DFT results

Crystal	Space group	System	Theory	Remark	C 1s XPS chemical shift vs. C on the Si site (q = 0) [eV]
alpha-quartz silicon dioxide	P3221	complex formed by C incorporated on the O sublattice and a F interstitial defect, charge -1, atom: C with 1 F at 1.46 Å and 2 Si at 1.74 Å, part of the defect	PBEsol ΔSCF on r2SCAN geometries	such values missed their lab check	-9.60